Relaxed structures from a DFT study of a Si dangling bond (backed by three C) near the interface of Al2O3 on 4H-SiC(0001)

They can include metastable forms and reference structures, such as a clean host or a free molecule. Learned potentials proposed many of the starting structures, and made any amorphous part.

A reaction's end (Al50C75ClH4O81Si75, net moment 1 μB), relaxed in r2SCAN:
286
Lattice="11.0974 0 0 -0.4268 11.0892 0 0.2194 0.2714 24.2736" pbc="T T T"
C 8.179 0.787 0.141
C 10.339 3.106 0.245
C 7.318 3.735 0.24
C 4.288 4.451 0.168
C 6.491 6.663 0.192
C 0.466 8.226 0.157
C 5.604 9.617 0.241
C 0.038 0.129 0.308
C 5.182 1.514 0.314
C 3.476 7.547 0.31
C 8.687 8.912 0.279
C 2.223 2.345 0.359
C 1.307 5.264 0.397
C 9.472 5.986 0.433
C 2.643 10.408 0.537
Si 6.492 0.261 0.814
Si 8.62 2.516 0.799
Si 5.607 3.268 0.841
Si 4.758 6.196 0.759
Si 6.907 8.401 0.807
Si 0.889 9.923 0.85
Si 0.47 1.863 0.892
Si 7.738 5.452 0.887
Si 1.732 7.042 0.852
Si 9.003 10.687 0.888
Si 3.495 1.058 0.955
Si 2.649 4.062 0.997
Si 9.936 7.709 0.974
Si 3.965 9.205 1.004
Si 10.719 4.755 1.07
C 6.474 0.309 2.746
C 8.613 2.529 2.74
C 4.752 6.235 2.715
C 6.921 8.436 2.739
C 3.483 1.081 2.833
C 0.503 1.821 2.794
C 5.608 3.279 2.758
C 7.742 5.481 2.788
C 1.772 6.993 2.773
C 9.905 7.716 2.84
C 0.904 9.939 2.78
C 9.02 10.671 2.787
C 2.629 4.04 2.852
C 10.732 4.758 2.901
C 3.924 9.204 2.865
Si 1.767 0.571 3.415
Si 9.88 1.312 3.402
Si 6.902 2.04 3.368
Si 3.921 2.802 3.439
Si 9.008 4.246 3.432
Si 6.03 5.004 3.387
Si 3.061 5.775 3.413
Si 8.181 7.21 3.406
Si 5.209 7.947 3.392
Si 2.195 8.714 3.422
Si 10.305 9.452 3.425
Si 7.319 10.169 3.39
Si 4.352 10.931 3.432
Si 0.924 3.525 3.467
Si 0.082 6.496 3.461
C 1.772 0.57 5.316
C 9.882 1.317 5.31
C 6.895 2.051 5.286
C 3.914 2.796 5.333
C 0.927 3.526 5.35
C 9.022 4.262 5.328
C 6.034 5.012 5.299
C 3.058 5.761 5.319
C 0.078 6.49 5.346
C 8.179 7.221 5.309
C 5.197 7.955 5.304
C 2.197 8.705 5.324
C 10.31 9.451 5.321
C 7.32 10.177 5.297
C 4.339 10.93 5.323
Si 6.473 0.328 5.917
Si 3.48 1.066 5.936
Si 0.494 1.797 5.942
Si 8.593 2.542 5.933
Si 5.625 3.288 5.927
Si 2.635 4.031 5.946
Si 10.737 4.76 5.949
Si 7.744 5.499 5.928
Si 4.764 6.242 5.936
Si 9.885 7.724 5.933
Si 6.9 8.455 5.921
Si 3.913 9.197 5.926
Si 0.92 9.936 5.941
Si 9.027 10.68 5.924
Si 1.781 6.983 5.957
C 6.469 0.332 7.804
C 3.479 1.065 7.826
C 0.497 1.796 7.832
C 8.589 2.547 7.831
C 5.626 3.295 7.826
C 2.632 4.028 7.841
C 10.737 4.76 7.838
C 7.752 5.507 7.823
C 4.762 6.245 7.84
C 9.885 7.726 7.818
C 6.896 8.463 7.815
C 3.911 9.201 7.831
C 0.925 9.927 7.832
C 9.03 10.683 7.819
C 1.779 6.974 7.852
Si 8.166 0.816 8.441
Si 5.192 1.566 8.432
Si 10.305 3.026 8.443
Si 6.479 6.736 8.439
Si 8.605 8.957 8.434
Si 5.621 9.704 8.439
Si 2.206 2.299 8.453
Si 7.324 3.798 8.478
Si 4.341 4.513 8.458
Si 1.346 5.247 8.48
Si 9.459 6.007 8.453
Si 3.482 7.484 8.47
Si 0.491 8.203 8.465
Si 2.625 10.431 8.464
Si 10.745 11.155 8.454
C 8.153 0.814 10.336
C 5.187 1.579 10.306
C 10.295 3.012 10.324
C 9.467 6.021 10.33
C 6.482 6.748 10.339
C 8.6 8.961 10.33
C 5.627 9.717 10.345
C 2.212 2.302 10.358
C 7.327 3.821 10.419
C 4.339 4.515 10.375
C 1.339 5.231 10.397
C 3.479 7.491 10.392
C 0.49 8.187 10.363
C 2.624 10.433 10.376
C 10.751 11.135 10.351
Si 3.492 1.076 10.944
Si 0.494 1.787 10.919
Si 8.59 2.529 10.906
Si 4.777 6.253 10.882
Si 6.896 8.481 10.88
Si 9.022 10.686 10.931
Si 6.444 0.362 10.978
Si 5.62 3.279 10.987
Si 2.624 4.016 10.979
Si 10.693 4.744 10.968
Si 7.797 5.574 11.041
Si 1.758 6.953 10.992
Si 9.874 7.733 10.976
Si 3.933 9.235 10.986
Si 0.926 9.891 10.998
H 0.519 1.753 12.395
O 10.517 4.662 12.547
O 6.284 0.493 12.629
O 3.599 1.137 12.608
O 8.495 2.414 12.568
O 1.788 6.91 12.645
O 9.713 7.909 12.633
O 6.927 8.416 12.598
O 4.059 9.403 12.608
O 0.897 9.66 12.644
O 9.066 10.719 12.571
O 5.569 3.133 12.659
O 2.739 3.973 12.659
O 7.946 5.825 12.656
Cl 4.876 6.243 12.979
H 6.104 8.726 13.016
Al 3.896 2.778 13.619
Al 8.178 7.371 13.638
Al 4.311 10.967 13.553
Al 6.939 2.25 13.662
Al 9.38 4.033 13.726
Al 10.127 9.415 13.748
Al 9.583 1.018 13.794
Al 1.858 8.389 13.792
Al 2.592 5.361 13.979
O 10.353 2.582 14.188
O 10.505 11.087 14.43
O 7.717 3.725 14.538
O 7.973 0.988 14.63
O 4.953 1.654 14.613
O 2.688 10.054 14.59
O 8.638 8.873 14.651
O 2.066 1.691 14.835
O 3.863 4.222 14.818
O 2.774 7.029 14.783
O 0.365 8.634 14.814
Al 1.136 11.058 14.867
O 1.235 4.547 14.964
Al 0.732 2.801 15.108
O 9.718 5.221 15.062
O 5.231 10.302 15.094
O 7.561 6.787 15.259
Al 7.833 5.077 15.729
Al 6.675 11.14 15.81
Al 0.103 5.498 15.974
Al 3.858 9.53 16.034
Al 4.663 1.341 16.321
Al 8.079 8.361 16.303
Al 4.398 4.336 16.487
Al 2.857 7.128 16.538
O 0.629 10.626 16.591
O 11.015 2.365 16.672
O 6.196 4.297 16.698
O 0.978 6.842 16.701
Al 0.37 8.572 16.653
O 4.552 7.942 16.751
O 6.339 1.339 16.855
O 2.326 8.833 16.872
O 7.4 10.019 16.94
O 3.495 11.014 17.016
O 9.686 8.437 17.149
O 4.017 2.728 17.222
O 8.751 5.013 17.311
O 3.227 5.49 17.278
Al 0.272 0.881 17.532
Al 6.84 2.872 17.648
O 0.241 4.692 17.601
Al 9.947 3.549 17.723
O 7.208 7.473 17.788
O 8.511 2.487 17.915
Al 1.952 10.399 17.876
O 1.87 1.041 18.344
Al 5.411 7.745 18.332
Al 1.78 5.185 18.363
Al 8.517 6.407 18.391
O 9.709 11.262 18.539
O 0.598 8.971 18.587
Al 3.209 2.121 18.684
Al 7.148 10.267 18.735
O 5.563 9.515 18.908
Al 9.933 8.933 18.961
O 2.251 3.579 19.16
O 10.419 2.785 19.306
O 6.208 3.334 19.316
Al 9.137 1.434 19.381
O 5.516 6.193 19.442
O 9.753 7.165 19.404
O 7.356 0.792 19.545
O 4.548 1.124 19.54
O 3.733 7.799 19.505
O 2.616 9.985 19.454
O 1.59 6.399 19.644
Al 1.966 8.252 19.642
O 8.325 9.368 19.684
Al 4.263 10.391 19.734
O 8.196 5.35 19.79
Al 6.553 4.927 19.988
Al 0.82 3.051 20.1
Al 5.935 1.968 20.439
Al 4.425 6.801 20.748
Al 9.375 6.216 20.936
O 1.305 1.616 20.958
O 10.458 9.628 21.106
O 9.565 1.002 21.15
O 0.63 4.351 21.207
Al 1.453 5.999 21.446
Al 11.215 0.316 21.523
O 4.359 2.663 21.511
O 1.75 8.333 21.478
Al 8.55 9.167 21.48
O 4.413 10.138 21.483
O 3.385 5.586 21.575
O 8.209 7.364 21.67
O 5.615 7.724 21.738
O 7.179 2.252 21.816
O 6.454 5.021 21.805
O 10.874 6.798 21.775
Al 2.838 1.603 21.929
O 7.184 10.235 22.015
O 9.215 4.643 22.071
Al 2.858 9.53 22.248
O 2.098 11.055 22.332
Al 8.252 0.83 22.388
Al 6.815 6.711 22.513
Al 0.033 8.457 22.451
Al 7.66 3.865 22.562
Al 3.919 4.146 22.58
Al 5.619 9.404 22.563
Al 10.845 4.285 22.766
O 9.358 9.09 23.145
O 11.114 0.541 23.194
O 2.597 2.874 23.161
O 1.243 5.342 23.242
O 3.751 8.358 23.218
H 5.369 1.776 23.492
H 9.739 6.309 23.619

A reaction's end (Al50C75ClH4O81Si75, net moment 1 μB), relaxed in r2SCAN under constraints:
286
Lattice="11.0974 0 0 -0.4268 11.0892 0 0.2194 0.2714 24.2736" pbc="T T T"
C 8.168 0.787 0.12
C 10.316 3.071 0.221
C 7.304 3.737 0.209
C 4.272 4.429 0.17
C 6.474 6.647 0.219
C 0.427 8.199 0.201
C 5.574 9.618 0.177
C 0.047 0.082 0.289
C 5.165 1.509 0.309
C 3.419 7.505 0.279
C 8.665 8.904 0.261
C 2.578 10.468 0.281
C 2.203 2.328 0.371
C 1.282 5.228 0.372
C 9.451 5.971 0.421
Si 6.475 0.257 0.797
Si 8.597 2.512 0.787
Si 5.598 3.263 0.836
Si 4.73 6.181 0.761
Si 6.881 8.391 0.787
Si 0.449 1.832 0.879
Si 7.721 5.441 0.896
Si 1.692 7.009 0.863
Si 3.913 9.2 0.899
Si 0.863 9.889 0.878
Si 8.991 10.674 0.852
Si 3.482 1.065 0.976
Si 2.628 4.048 0.995
Si 10.696 4.733 1.049
Si 9.905 7.692 0.983
C 6.463 0.294 2.718
C 8.594 2.519 2.721
C 5.596 3.266 2.744
C 4.729 6.222 2.701
C 6.9 8.435 2.708
C 3.466 1.057 2.82
C 0.485 1.801 2.774
C 2.612 4.023 2.841
C 7.727 5.468 2.783
C 1.743 6.965 2.771
C 9.876 7.703 2.838
C 3.884 9.202 2.772
C 0.908 9.922 2.771
C 9.018 10.665 2.751
C 10.712 4.739 2.879
Si 1.75 0.556 3.412
Si 9.863 1.301 3.39
Si 6.887 2.027 3.358
Si 3.907 2.788 3.429
Si 8.991 4.233 3.427
Si 6.012 4.994 3.381
Si 3.041 5.758 3.409
Si 8.155 7.201 3.401
Si 5.179 7.946 3.351
Si 2.18 8.69 3.406
Si 10.294 9.438 3.412
Si 7.311 10.161 3.369
Si 4.338 10.91 3.405
Si 0.905 3.509 3.456
Si 0.055 6.476 3.457
C 1.758 0.559 5.301
C 9.868 1.305 5.292
C 6.883 2.036 5.266
C 3.901 2.782 5.313
C 0.91 3.513 5.331
C 9.007 4.249 5.314
C 6.019 5.001 5.28
C 3.042 5.746 5.302
C 0.056 6.475 5.332
C 8.157 7.212 5.294
C 5.176 7.952 5.262
C 2.187 8.691 5.3
C 10.298 9.441 5.3
C 7.31 10.167 5.271
C 4.326 10.914 5.291
Si 6.46 0.314 5.902
Si 3.469 1.053 5.922
Si 0.48 1.787 5.934
Si 8.579 2.529 5.923
Si 5.614 3.276 5.914
Si 2.619 4.018 5.935
Si 10.721 4.746 5.943
Si 7.727 5.487 5.919
Si 4.749 6.235 5.917
Si 1.764 6.968 5.942
Si 9.865 7.713 5.924
Si 6.878 8.447 5.905
Si 3.9 9.186 5.911
Si 0.909 9.922 5.927
Si 9.013 10.668 5.913
C 6.455 0.319 7.786
C 3.469 1.056 7.806
C 0.487 1.787 7.818
C 8.579 2.535 7.814
C 5.619 3.283 7.801
C 2.619 4.018 7.818
C 10.725 4.749 7.826
C 7.739 5.495 7.803
C 4.751 6.237 7.807
C 1.764 6.963 7.825
C 9.868 7.718 7.804
C 6.877 8.453 7.794
C 3.899 9.195 7.803
C 0.913 9.916 7.811
C 9.015 10.67 7.802
Si 8.151 0.806 8.429
Si 5.182 1.558 8.42
Si 2.199 2.293 8.446
Si 10.293 3.016 8.436
Si 4.332 4.505 8.437
Si 9.445 5.996 8.442
Si 6.464 6.723 8.434
Si 3.47 7.475 8.446
Si 0.48 8.191 8.449
Si 8.584 8.944 8.428
Si 5.605 9.689 8.43
Si 2.613 10.423 8.449
Si 10.733 11.144 8.437
Si 7.314 3.789 8.462
Si 1.338 5.239 8.466
C 8.139 0.805 10.321
C 5.181 1.567 10.292
C 10.286 3.004 10.315
C 4.333 4.492 10.329
C 9.462 6.012 10.314
C 6.477 6.729 10.324
C 3.46 7.493 10.337
C 0.481 8.181 10.342
C 8.58 8.952 10.326
C 5.61 9.696 10.336
C 10.738 11.128 10.325
C 2.206 2.301 10.353
C 7.321 3.812 10.393
C 1.34 5.23 10.378
C 2.608 10.434 10.355
Si 3.487 1.072 10.939
Si 0.488 1.779 10.904
Si 8.575 2.522 10.896
Si 4.75 6.239 10.907
Si 6.875 8.451 10.891
Si 9.01 10.681 10.908
Si 6.431 0.339 10.965
Si 5.613 3.278 10.959
Si 2.635 4.023 10.968
Si 10.698 4.742 10.953
Si 7.791 5.561 11.035
Si 1.768 6.956 10.969
Si 9.868 7.725 10.956
Si 3.905 9.213 10.963
Si 0.911 9.886 10.975
H 0.519 1.729 12.378
O 10.545 4.667 12.532
O 9.067 10.731 12.545
O 6.265 0.453 12.609
O 3.612 1.137 12.609
O 8.472 2.426 12.558
O 5.579 3.151 12.63
O 2.797 4.018 12.644
O 1.844 6.938 12.617
O 9.728 7.908 12.615
O 6.891 8.325 12.601
O 3.957 9.374 12.585
O 0.859 9.663 12.623
O 7.998 5.776 12.654
H 6.035 7.965 12.975
Al 4.315 10.912 13.508
Al 3.93 2.787 13.596
Al 8.213 7.37 13.605
Al 6.914 2.279 13.685
Al 9.387 4.037 13.693
Al 10.138 9.448 13.707
Al 9.579 1.03 13.767
Al 1.844 8.404 13.772
Al 2.694 5.393 14.001
Cl 5.153 6.392 13.952
O 10.369 2.584 14.135
O 10.498 11.11 14.41
O 7.974 0.995 14.612
O 5.056 1.713 14.592
O 7.74 3.723 14.565
O 8.637 8.937 14.6
O 2.668 10.074 14.586
O 2.066 1.692 14.84
O 3.824 4.126 14.849
O 2.625 7.058 14.83
O 0.349 8.681 14.814
Al 1.115 11.077 14.871
O 1.278 4.555 14.969
Al 0.738 2.818 15.069
O 9.783 5.145 15.082
O 5.194 10.331 15.108
O 7.777 6.799 15.283
Al 7.938 5.079 15.734
Al 6.673 11.139 15.77
Al 0.158 5.481 15.995
Al 3.811 9.563 16.024
Al 8.15 8.386 16.236
Al 4.717 1.372 16.281
Al 4.449 4.381 16.454
O 10.968 2.366 16.628
Al 2.793 7.15 16.563
Al 0.347 8.603 16.649
O 0.593 10.686 16.608
O 6.251 4.353 16.753
O 0.923 6.869 16.768
O 6.392 1.359 16.873
O 4.484 7.978 16.856
O 2.277 8.876 16.856
O 7.365 10.005 16.915
O 3.479 11.077 16.991
O 4.091 2.76 17.204
O 9.683 8.489 17.168
O 8.873 5.03 17.337
O 3.246 5.514 17.292
Al 0.242 0.934 17.575
O 0.345 4.656 17.645
Al 6.848 2.913 17.694
Al 10.031 3.545 17.741
O 7.273 7.431 17.716
Al 1.933 10.441 17.839
O 8.53 2.582 18.072
Al 5.609 7.759 18.207
O 1.864 1.097 18.369
Al 1.854 5.167 18.424
Al 8.625 6.456 18.359
Al 3.278 2.121 18.628
O 0.563 9.073 18.63
O 9.669 11.201 18.557
Al 7.103 10.295 18.69
O 5.533 9.46 18.896
Al 9.882 9.082 18.986
O 10.627 2.593 19.231
O 2.371 3.559 19.232
O 2.687 9.993 19.345
Al 9.147 1.438 19.398
O 6.165 3.438 19.358
O 9.804 7.232 19.415
O 4.599 1.165 19.49
O 5.344 6.439 19.517
O 7.357 0.8 19.554
O 8.172 9.295 19.624
O 1.682 6.437 19.69
Al 4.3 10.447 19.678
O 8.118 5.501 19.775
Al 1.769 8.422 19.833
Al 6.461 5.097 19.945
Al 0.995 2.839 20.121
Al 5.925 2.026 20.455
O 3.371 8.127 20.607
Al 9.424 6.284 20.919
O 1.514 1.363 21.035
O 10.197 9.689 20.956
Al 4.416 6.885 21.057
O 9.613 1.148 21.2
O 0.659 4.184 21.188
Al 1.497 5.813 21.43
Al 8.506 9.179 21.415
O 4.508 10.319 21.441
Al 11.154 0.252 21.485
O 1.36 9.098 21.52
O 4.422 2.552 21.599
O 3.413 5.467 21.603
O 11.013 6.846 21.733
O 8.276 7.39 21.719
O 7.203 2.329 21.794
O 6.431 5.132 21.785
O 5.721 7.871 21.851
O 9.24 4.688 22.018
Al 3.018 9.331 22.042
O 7.261 10.355 21.973
Al 2.98 1.441 22.122
Al 8.259 0.935 22.383
Al 7.651 3.949 22.517
Al -0.014 8.525 22.522
Al 5.747 9.589 22.488
Al 3.941 4.063 22.61
Al 6.875 6.775 22.566
Al 10.833 4.205 22.736
O 2.751 10.963 23.031
O 0.386 0.359 23.138
O 3.515 8.043 23.125
O 9.359 9.15 23.12
O 2.599 2.821 23.168
O 1.22 5.259 23.218
H 5.359 1.772 23.488
H 9.723 6.293 23.607

A reaction's end (Al50C75ClH4O81Si75, net moment 1 μB), relaxed in r2SCAN:
286
Lattice="11.0974 0 0 -0.4268 11.0892 0 0.2194 0.2714 24.2736" pbc="T T T"
C 8.169 0.782 0.119
C 10.317 3.065 0.218
C 7.305 3.732 0.21
C 4.273 4.424 0.171
C 6.475 6.641 0.221
C 0.428 8.192 0.204
C 5.575 9.614 0.177
C 0.047 0.075 0.291
C 5.165 1.503 0.31
C 3.42 7.498 0.276
C 8.667 8.899 0.259
C 2.578 10.462 0.281
C 2.204 2.322 0.373
C 1.283 5.221 0.372
C 9.451 5.965 0.422
Si 6.476 0.251 0.799
Si 8.597 2.506 0.788
Si 5.599 3.256 0.837
Si 4.731 6.175 0.762
Si 6.882 8.386 0.787
Si 0.449 1.826 0.88
Si 7.722 5.435 0.898
Si 1.694 7.002 0.863
Si 3.914 9.193 0.897
Si 0.864 9.882 0.88
Si 8.99 10.668 0.852
Si 3.482 1.058 0.978
Si 2.629 4.041 0.997
Si 10.696 4.726 1.047
Si 9.905 7.685 0.984
C 6.463 0.286 2.72
C 8.594 2.51 2.721
C 5.596 3.258 2.745
C 4.73 6.214 2.702
C 6.9 8.427 2.709
C 3.467 1.048 2.822
C 0.485 1.793 2.775
C 2.612 4.014 2.843
C 7.727 5.46 2.784
C 1.744 6.956 2.771
C 9.876 7.695 2.838
C 3.884 9.193 2.772
C 0.908 9.914 2.772
C 9.017 10.657 2.751
C 10.712 4.73 2.878
Si 1.75 0.548 3.413
Si 9.863 1.293 3.39
Si 6.887 2.018 3.361
Si 3.908 2.779 3.43
Si 8.991 4.224 3.428
Si 6.013 4.985 3.383
Si 3.041 5.749 3.411
Si 8.155 7.193 3.402
Si 5.18 7.937 3.353
Si 2.181 8.681 3.407
Si 10.294 9.43 3.413
Si 7.311 10.152 3.372
Si 4.339 10.9 3.408
Si 0.905 3.501 3.456
Si 0.055 6.467 3.456
C 1.758 0.549 5.302
C 9.868 1.296 5.291
C 6.881 2.024 5.271
C 3.9 2.771 5.314
C 0.91 3.503 5.332
C 9.006 4.238 5.314
C 6.019 4.989 5.284
C 3.043 5.735 5.305
C 0.056 6.464 5.332
C 8.157 7.203 5.294
C 5.176 7.942 5.266
C 2.187 8.68 5.301
C 10.297 9.432 5.301
C 7.309 10.157 5.273
C 4.325 10.9 5.295
Si 6.459 0.299 5.909
Si 3.469 1.041 5.923
Si 0.479 1.777 5.935
Si 8.579 2.516 5.925
Si 5.612 3.264 5.917
Si 2.62 4.005 5.935
Si 10.719 4.735 5.943
Si 7.729 5.479 5.919
Si 4.75 6.224 5.92
Si 1.763 6.958 5.942
Si 9.866 7.703 5.923
Si 6.878 8.437 5.91
Si 3.898 9.173 5.917
Si 0.908 9.912 5.928
Si 9.012 10.659 5.914
C 6.451 0.298 7.795
C 3.469 1.044 7.806
C 0.484 1.777 7.818
C 8.576 2.52 7.815
C 5.615 3.269 7.806
C 2.62 4.002 7.821
C 10.723 4.735 7.826
C 7.742 5.485 7.801
C 4.754 6.225 7.813
C 1.764 6.95 7.826
C 9.87 7.707 7.799
C 6.878 8.441 7.798
C 3.894 9.177 7.813
C 0.913 9.906 7.811
C 9.012 10.663 7.799
Si 8.145 0.79 8.438
Si 5.181 1.539 8.426
Si 2.196 2.275 8.446
Si 10.288 3.002 8.439
Si 4.33 4.492 8.436
Si 9.447 5.988 8.442
Si 6.474 6.715 8.439
Si 3.467 7.455 8.447
Si 0.479 8.18 8.449
Si 8.587 8.936 8.431
Si 10.728 11.134 8.435
Si 7.316 3.778 8.458
Si 1.335 5.225 8.462
Si 5.603 9.666 8.454
Si 2.614 10.414 8.45
C 8.124 0.786 10.334
C 5.179 1.553 10.298
C 10.276 2.99 10.321
C 4.331 4.492 10.34
C 9.465 6.006 10.313
C 6.484 6.714 10.325
C 0.49 8.169 10.341
C 8.588 8.945 10.305
C 10.734 11.121 10.319
C 2.204 2.281 10.354
C 7.323 3.801 10.378
C 1.335 5.209 10.369
C 3.462 7.449 10.352
C 5.595 9.661 10.359
C 2.614 10.423 10.354
Si 0.481 1.765 10.906
Si 8.558 2.505 10.903
Si 5.623 3.263 10.94
Si 10.696 4.731 10.947
Si 4.781 6.229 10.855
Si 9.004 10.662 10.909
Si 6.411 0.299 10.984
Si 3.491 1.063 10.959
Si 2.622 4 10.962
Si 7.8 5.544 11.034
Si 1.75 6.927 10.975
Si 9.866 7.729 10.961
Si 6.895 8.44 10.982
Si 3.889 9.177 10.963
Si 0.911 9.886 10.958
H 0.512 1.719 12.381
O 10.584 4.674 12.528
O 9.075 10.744 12.544
O 6.188 0.351 12.616
O 3.624 1.142 12.638
O 8.431 2.442 12.564
O 5.59 3.167 12.606
O 2.751 3.981 12.639
O 1.807 6.899 12.634
O 9.761 7.908 12.615
O 6.973 8.326 12.577
O 3.774 9.284 12.608
O 0.883 9.691 12.604
O 8.028 5.712 12.664
Cl 4.865 6.231 12.938
Al 4.251 10.84 13.485
Al 3.968 2.865 13.593
Al 8.139 7.44 13.557
Al 9.351 4.125 13.66
Al 1.961 8.476 13.705
Al 10.161 9.456 13.693
Al 9.563 1.065 13.751
Al 6.891 2.36 13.755
Al 2.591 5.43 13.932
O 10.324 2.639 14.132
O 10.488 11.144 14.405
O 7.962 1.035 14.611
O 5.133 1.93 14.642
O 7.726 3.778 14.586
H 5.462 8.158 14.571
O 8.696 8.924 14.621
O 2.702 10.142 14.605
O 3.872 4.316 14.792
O 2.799 7.096 14.774
O 0.439 8.757 14.785
O 2.047 1.713 14.857
Al 1.1 11.087 14.873
Al 0.708 2.832 15.048
O 1.254 4.577 14.953
O 9.754 5.242 15.053
O 7.628 6.828 15.234
O 5.135 10.505 15.164
Al 7.935 5.141 15.727
Al 6.69 11.193 15.79
Al 0.132 5.507 15.977
Al 3.809 9.609 16.069
Al 8.135 8.392 16.221
Al 4.746 1.36 16.258
Al 4.42 4.38 16.451
Al 2.805 7.167 16.526
O 10.955 2.396 16.625
Al 0.353 8.629 16.61
O 0.58 10.697 16.614
O 0.943 6.9 16.673
O 6.218 4.389 16.765
O 6.404 1.385 16.907
O 4.495 7.999 16.867
O 2.287 8.894 16.857
O 7.357 10.016 16.904
O 3.46 11.116 17.039
O 4.061 2.757 17.161
O 9.686 8.474 17.157
O 8.871 5.064 17.318
O 3.235 5.532 17.286
Al 0.222 0.955 17.565
O 0.334 4.702 17.636
Al 6.842 2.956 17.696
Al 10.029 3.571 17.744
O 7.277 7.443 17.715
Al 1.907 10.449 17.862
O 8.522 2.627 18.089
Al 5.618 7.774 18.222
O 1.832 1.107 18.386
Al 1.859 5.168 18.422
Al 8.632 6.477 18.359
O 9.644 11.224 18.54
Al 3.273 2.11 18.593
O 0.566 9.08 18.624
Al 7.112 10.313 18.688
O 5.538 9.48 18.897
Al 9.885 9.079 18.979
O 10.628 2.611 19.226
O 2.373 3.558 19.21
Al 9.142 1.463 19.4
O 6.156 3.455 19.363
O 9.813 7.239 19.419
O 2.679 10.005 19.361
O 4.594 1.18 19.488
O 5.352 6.454 19.525
O 7.362 0.812 19.561
O 8.174 9.297 19.616
O 1.679 6.44 19.686
Al 4.297 10.463 19.675
O 8.126 5.507 19.767
Al 1.769 8.422 19.833
Al 6.467 5.111 19.948
Al 1.005 2.832 20.11
Al 5.921 2.038 20.454
O 3.374 8.129 20.601
Al 9.428 6.284 20.921
O 10.198 9.699 20.947
O 1.514 1.363 21.041
Al 4.417 6.891 21.066
O 9.616 1.162 21.2
O 0.671 4.177 21.183
Al 1.499 5.811 21.428
Al 8.511 9.182 21.409
O 4.509 10.323 21.439
Al 11.153 0.258 21.486
O 1.359 9.087 21.522
O 4.423 2.554 21.605
O 3.415 5.467 21.602
O 11.015 6.841 21.736
O 8.278 7.392 21.713
O 7.204 2.335 21.794
O 6.44 5.14 21.786
O 5.724 7.877 21.855
O 9.245 4.685 22.014
Al 3.02 9.33 22.038
O 7.267 10.358 21.97
Al 2.983 1.439 22.122
Al 8.26 0.94 22.38
Al 7.655 3.952 22.518
Al -0.011 8.518 22.529
Al 5.751 9.596 22.486
Al 3.937 4.061 22.613
Al 6.88 6.78 22.568
Al 10.839 4.196 22.731
O 2.75 10.959 23.031
O 0.383 0.348 23.14
O 3.513 8.035 23.12
O 9.363 9.144 23.117
O 2.599 2.816 23.171
O 1.223 5.251 23.217
H 5.36 1.766 23.49
H 9.723 6.285 23.608
